Simulation summary

Li₂CrCl₄ (space group C2/m, No. 12) by OFR2 → highest spin magnetic moment among all atomic sites 3.685 μB